Calculated properties

Formula, Space group, Case, Functional, Lowest zone-centre optic mode frequency (negative when imaginary) [cm^-1]
BaSrCa2P2O, I4mm, -0.5% uniaxial strain along [001], HISS, 84.68